DFT results

DFT-LDA predicts that HfTiO4 in Pnc2 has a calculated maximum bandgap in the neighbourhood of the Fermi energy of 3.106 eV and a calculated E_LUMO − E_HOMO of 3.106 eV. As measured, HfTiO4 (orthorhombic, Pbcn) has an optical gap of 3.42 eV (film, annealed, indirect allowed transition, XPS Hf:Ti 0.38:0.62, optical absorption).
HSE06 hybrid DFT gives the (110) face of SrCaSn in F-43m (8.2 Å thick film) a CBM depth below vacuum of 3.01 eV.
HSE06+D3(BJ) predicts that a 2D sheet of MnS2O6F2 in P-3 (thickness 1 layer) has an average electron effective mass of 0.63 m_e.
DFT (PBEsol) gives Nb2MoCN2 in P3m1 an electronic DOS in a window of about ±0.4 eV centered on the Fermi energy of 0.230 states/eV per atom.
BLYP predicts that La2Ag2O5 in C2/m has an electronic DOS in a window of about ±0.4 eV centered on the Fermi energy of 0.225 states/eV per atom.
vdW-DF-C09 predicts that the Mo_Y defect in A-type Y2O3 in P-3m1 (1/12 substitution) has a total magnetic moment per cell of 3 μB and a max. atomic spin moment m_s of 2.331 μB.
DFT (PBEsol) gives LaIr2GaGe in P4/nmm a formation energy from the elements of -0.78 eV per atom.
DFT (PBEsol) gives Co4NiPt4Cu in Cm a mean atomic volume of 12.6 Å³ per atom.